{"compound": "gaseous CH2CHCHCH", "method": "ωB97M-V//ωB97X-D3(BJ)", "remark": "not checked against measurements", "ionization energy (adiabatic, cation rearranged) [eV]": 6.84}
{"compound": "bare (111) face of copper", "system": "reaction SiMe3Cl → SiMe3* + Cl* (SiMe3Cl = chlorotrimethylsilane), lateral cell area: 0.88 nm²", "method": "r²SCAN+rVV10", "Si–Cl separation at the saddle point for the bond that breaks [Å]": 2.45, "lower bound on the imaginary frequency of the transition state [1/cm]": 176, "ΔZPE‡ relative to the separated reactants [eV]": -0.03}
{"compound": "interstitial H near the interfaces of the Hf0.5Zr0.5O2/SiO2 stack on Si(001)", "system": "0.3 Å into the amorphous SiO2 from interface 4, the lower (001) face of Si against SiO2, bonded to 1 O at charge +1, bonded to 1 Si at charge -1", "method": "TASK", "remark": "one site in one model; one charge is only metastable; its depth differs with its charge; the same calculation in HSE06 missed its lab check", "0/-1 trap level above the silicon valence band edge [eV]": -0.37}
{"compound": "the reaction SiF4* → SiF3* + F* on Ir(211) precovered with 16.4 Si per nm²", "system": "1.09 nm² cell", "method": "RPBE//rev-vdW-DF2", "remark": "the surface itself rearranges; the layer rearranges into a lower form than its reference; the layer is metastable", "Ea from the adsorbed reactant [eV]": 1.12, "Ea,rev (from separately adsorbed products) [eV]": 1.72}
{"compound": "gaseous Ti(MeCp)(NMe2)3", "method": "PBE0-D3(BJ)", "shortest Ti–C bond distance between the central atom and a ligand [Å]": 2.405, "maximum centre–ligand Ti–C bond distance [Å]": 2.428, "distance from the central Ti to the ligand N atom [Å]": 1.922, "IAO atomic charge at the Ti centre [e]": 1.30, "q(Ti) of the central atom from Bader analysis [e]": 2.04}
{"compound": "an isolated pair of neutral Ir and Hg atoms", "system": "lowest electronic state found, classical scattering by the repulsive part of the potential, by centre-of-mass energy", "method": "scalar-relativistic PBE0", "remark": "not checked against measurements", "momentum-transfer cross section at 100 eV [Å²]": 5.87, "momentum-transfer cross section at 300 eV [Å²]": 3.89, "momentum-transfer cross section at 1000 eV [Å²]": 2.31, "momentum-transfer cross section at 3000 eV [Å²]": 1.35}
{"compound": "polar orthorhombic (Pca21) HfO2 with Ga on 18.8% of the cation sites and compensating vacancies on 4.69% of the O sites", "system": "stress-free, one quasi-random Hf26Ga6O61 cell, uniform polarization reversal with oxygen crossing the cation planes, through Pbcm", "method": "PBEsol", "remark": "not checked against measurements", "polarization reversal barrier [meV per formula unit]": 164.4, "energy difference between the reversed and initial states at fixed dopant positions [meV per formula unit]": 7.1, "½ΔP on switching, c-axis component [μC/cm²]": 83.0}
{"compound": "gas-phase reaction Ir(MeCp)(cod) → Ir(cod) + MeCp", "system": "cod: 1,5-cyclooctadiene", "method": "r²SCAN-D4//PBE0-D3(BJ)", "remark": "not checked against measurements", "enthalpy of bond dissociation at 298 K [kJ/mol]": 444.4}
{"compound": "OH-terminated amorphous TiO2 (4.1 OH nm⁻²)", "system": "MoO2Br2 adsorbed, lateral cell area: 1.46 nm²", "method": "r²SCAN+rVV10", "remark": "one patch of a glass that a learned potential made", "Δμ per cell on adsorption (positive for positive end outward) [e Å]": -0.23, "ZPE correction to the adsorption energy [eV]": 0.05, "ΔS_ads (harmonic, 250 °C, 1 bar) [J/(mol K)]": -203}
{"compound": "Au-for-Mo substitution in a freestanding 2H-phase MoTe2 monolayer", "method": "HSE06", "remark": "such values missed their lab check", "acceptor level (−/0) above Ev [eV]": 0.98, "acceptor level (−/0) below Ec [eV]": 0.59, "(0/-1) charge transition level relative to the vacuum level [eV]": -4.23}
{"compound": "low-density amorphous InGaZnO4 (5.24 g/cm³)", "system": "In atom (bonded to 5 O; 3.31 Å from the defect) at an O vacancy holding one H (charge +1; as H on metal; the missing O was bonded to 2 In and 2 Zn; nearest metals In at 2.2 Å, Zn at 2.3 Å, Zn at 3.2 Å, In at 3.3 Å and Ga at 3.5 Å)", "method": "r²SCAN", "remark": "not checked against measurements; a learned potential made the glass; includes a lasting rearrangement of the glass; without the cell's charged background, about 0.2 eV higher per unit of positive charge; with the core hole its sign may differ", "initial-state ΔBE(In 1s) vs. the In mean in the defect-free film [eV]": 0.42, "In 1s binding energy shift in the initial-state approximation, relative to the same atom without the defect [eV]": -0.11}
{"compound": "Al–Cl bond cleavage in Al(N(CH3)2)3Cl* to give Al(N(CH3)2)3* and Cl* on the Al-terminated (110) surface of Al3Ti", "method": "rev-vdW-DF2", "Al-Cl bond length in the transition state (breaking bond) [Å]": 2.89, "imaginary frequency of the transition state (magnitude, rigid slab) [1/cm]": 82, "net charge on the adsorbate at the saddle point (Bader partitioning) [e]": -1.28, "ΔZPE‡ (forward) [eV]": -0.06}
{"compound": "dissociative electron attachment to gas-phase YBr2(NH2) forming NH2⁻ and YBr2", "method": "r²SCAN-D4//ωB97X-D3(BJ)", "remark": "not checked against measurements", "minimum energy thermochemically required for the reaction at 0 K [eV]": 3.69}
{"compound": "H:Si(001)-2×1", "system": "reaction GeCl2(g) + H* → GeHCl2* (insertion in a surface bond) at a surface Ge atom next to Si, periodic cell with a 2.36 nm² cross section", "method": "transition-state theory on HSE06-D3(BJ)//r²SCAN+rVV10 with a ωB97M-V cluster correction", "remark": "not checked against measurements", "log10 of the number of barrier crossings per second per free site from the gas at 1 Torr and 400 °C": -4.7, "log10 of the number of barrier crossings per second per free site from the gas at 1 Torr and 600 °C": -3.3, "log10 of the number of barrier crossings per second per free site from the gas at 1 Torr and 800 °C": -2.4, "log10 of the number of barrier crossings per second per free site from the gas at 1 Torr and 1000 °C": -1.7, "base-10 logarithm of the forward reaction rate constant (s⁻¹) from the adsorbed complex at 400 °C": 2.6, "base-10 logarithm of the forward reaction rate constant (s⁻¹) from the adsorbed complex at 600 °C": 4.8}
{"compound": "wurtzite GaN with Be on 16.7% of the cation sites and Sn on 16.7% of the cation sites", "system": "stress-free, one quasi-random Ga32Be8Sn8N48 cell, uniform polarization reversal through the layered hexagonal structure", "method": "r²SCAN+rVV10", "remark": "not checked against measurements", "polarization reversal barrier [meV per formula unit]": 396.7, "energy difference between the reversed and initial states at fixed dopant positions [meV per formula unit]": 0.8, "½ΔP on switching, c-axis component [μC/cm²]": 133.7}
{"compound": "O vacancy in a stack of amorphous Al2O3 sandwiched between TaN(001) electrodes", "system": "N = 8.0×10¹³ cm⁻², a-Al2O3 site coordinated to 3 Al, 5.2 Å from the electrode's outermost plane at interface 1", "method": "LAK", "remark": "one site in one model; includes a wider rearrangement of the stack; not checked against measurements", "E_f at the electrode's EF (O2 molecule reference) [eV]": 5.45, "energy change on moving this site's O atom to the closer interface (negative if energetically favorable) [eV]": 0.05}
{"compound": "product complex of the gas-phase reaction MoCl5 + Si(OCH3)(OSiH3)3 → Mo(OSi(OSiH3)3)Cl4 + CH3Cl", "system": "doublet; second reactant: a molecular model of a methoxy group; surface modeled: silica", "method": "PBE0-D3(BJ)//ωB97X-D3(BJ)", "remark": "not checked against measurements", "enthalpy relative to the separated reactants at 298 K [kJ/mol]": -91.4}
{"compound": "hydrogenated amorphous silicon carbonitride (SiCN:H) with 39% H (modelled as Si36N22C28H54)", "system": "reaction Si-C + NH3 → Si-NH2 + H-C of one molecule with one Si-C bond, at one 1.89 Å bond picked for a low product, with the attacked Si bonded to 1 H, 1 N and 2 C, and the leaving C to 1 H and 3 Si at angles of 90°, 110° and 146° to the bond, before the molecule comes", "method": "r²SCAN+rVV10", "remark": "the glass is a bond-switching model", "q_Bader(attacked Si) [e]": 2.83, "Bader charge q(C) of the leaving atom [e]": -2.11}
{"compound": "monoclinic hafnium(IV) oxide", "system": "Mo interstitial", "method": "r²SCAN with HSE06 band edges", "remark": "a lower state may be missing; a further charge may be stable; the carriers may be the host's own; a charge may not be stable", "highest thermodynamically stable charge state [e]": 6}
{"compound": "reaction of Al(C2H5)* with H* forming Al* and C2H6* on Al/Ir-terminated IrAl(110)", "method": "rev-vdW-DF2", "remark": "this method missed its lab check", "Ea relative to separately adsorbed reactants [eV]": 1.85}
{"compound": "bare Si(100), with buckled dimers (p(2×2))", "system": "Si atom (bonded to 3 Cl and Si) of intact adsorbed Si2Cl6, coverage 0.85 per nm²", "method": "HSE06 ΔSCF on r²SCAN+rVV10 geometries", "remark": "not checked against measurements; at best metastable, as a reacted form is lower; less sure, as electrons probably drifted into a level that the hole pulls down", "chemical shift ΔEb of the silicon 2p3/2 binding energy relative to silicon bonded to 3 chlorine atoms and to silicon in Si2Cl6 vapour [eV]": -2.06}
{"compound": "Cu2O(100) with 5.6 bridging OH per nm² (a model of copper's native oxide)", "system": "MoCl5 adsorbed on a full inhibitor layer of (dimethylamino)trimethylsilane (bound by SiMe3(NMe2) + H* → SiC3H9* + C2H7N; 2.8 per nm²), 1.43 nm² cell", "method": "transition-state theory on r²SCAN+rVV10", "remark": "not checked against measurements; its electronic state is in doubt; the adsorbed precursor is ionized, so this holds only at about one per cell; with estimated vibrations", "kB T² d ln k_des/dT for molecular desorption at 400 °C [eV]": 0.86, "log10 of the frequency factor for molecular desorption in s⁻¹ at 400 °C": 16.4, "log10(k_des/s⁻¹) for molecular desorption at 250 °C": 8.0, "log10(k_des/s⁻¹) for molecular desorption at 400 °C": 9.9, "log10(k_des/s⁻¹) for molecular desorption at 550 °C": 11.1}
{"compound": "amorphous Al2O3 with 7.2 OH per nm²", "system": "reaction O-H* + Mo(NtBu)2(NMe2)2 → O-Mo(NtBu)2(NMe2)* + HNMe2 (Mo(NtBu)2(NMe2)2 = bis(tert-butylimido)bis(dimethylamido)molybdenum) at a full inhibitor layer of ethanol (bound by EtOH + OH* → C2H5O* + H2O; 5.4 per nm²), 1.11 nm² cell, gas at 10 Pa", "method": "transition-state theory on optB88-vdW//r²SCAN+rVV10", "remark": "not checked against measurements; a surface atom is drawn up, over an unknown barrier; an unconfirmed saddle; crowded by its periodic images; one patch of a glass that a learned potential made; the separated products may be too high; the slab has a lower form; with estimated vibrations", "log10 of the net rate per site in s⁻¹ at 150 °C, ignoring competing reactions": -24.0, "log10 of the net rate per site in s⁻¹ at 250 °C, ignoring competing reactions": -20.5, "log10 of the net rate per site in s⁻¹ at 350 °C, ignoring competing reactions": -18.1}
{"compound": "hydrogenated amorphous carbon (a-C:H) with 36% H (modelled as C96H54)", "system": "one HF molecule, at one cell's bottleneck, in a ring of 27 C atoms, centred 1.53 Å from the nearest atom of the undisturbed glass, closest contact H to H 1.69 Å", "method": "rev-vdW-DF2 on r²SCAN+rVV10 geometries", "remark": "not checked against measurements; the glass is a bond-switching model", "bottleneck energy of the easiest permeation path through the glass, relative to the permeant in vacuum [eV]": 0.77, "diffusion activation energy ED (maximum along the most favourable pathway through the glass, measured from the most stable site) [eV]": 1.16}